Calculated properties

At the PET-OMAD-S+D3(BJ) (machine-learned potential) level, w-BN (P63mc) shows a formation energy of -1.44 eV/atom. In experiments on it, the formation enthalpy is -262 kJ/mol (w-BN (wurtzitic), 298 K, derived from measured w-BN to h-BN transformation enthalpy, differential scanning calorimetry).
At the optB88-vdW level, tetragonal WS3 (tungsten trisulfide) (P4/nmm) (remark: doubtful: it includes the strain energy of another functional's geometry) shows a formation energy of -0.21 eV/atom.